Calculated properties

1. Ge2Rh9Sn3Y3 (space group P-62m): r2SCAN (remark: metallic, and in good metals electrons carry most of the heat) bulk over shear modulus 2.21, longitudinal sound speed 5.21 km/s, transverse sound speed 2.77 km/s, mean sound speed 3.09 km/s, Debye temperature 357 K, minimum lattice thermal conductivity 0.90 W/(m K)
2. CuGe2Ni5 (space group Pbam): r2SCAN formation energy -0.20 eV per atom
3. CSiTa2 (space group P63/mmc): r2SCAN mean Bader charge (Ta) 1.47 e, mean Bader charge (Si) -0.96 e, mean Bader charge (C) -1.97 e
4. CeNpO2Te (space group I4mm): r2SCAN volume 21.2 Å³ per atom